Formula & Case & Method & Remark & Result \\
\hline
gaseous MeOCH2CH2OMe & name: 1,2-dimethoxyethane & G0W0@ωB97X-D3(BJ)//ωB97X-D3(BJ) & not checked against measurements & negative of the energy of occupied level 14 relative to vacuum, counted from the highest, degenerate levels grouped 20.3 eV; negative of the energy of occupied level 15 relative to vacuum, counted from the highest, degenerate levels grouped 21.5 eV; negative of the energy of occupied level 16 relative to vacuum, counted from the highest, degenerate levels grouped 22.8 eV; negative of the energy of occupied level 17 relative to vacuum, counted from the highest, degenerate levels grouped 24.7 eV; negative of the energy of occupied level 18 relative to vacuum, counted from the highest, degenerate levels grouped 32.0 eV \\
gaseous SnH3Ph & name: trihydrido(phenyl)tin & G0W0@ωB97X-D3(BJ)//ωB97X-D3(BJ) & not checked against measurements & negative of the energy of occupied level 14 relative to vacuum, counted from the highest, degenerate levels grouped 26.4 eV \\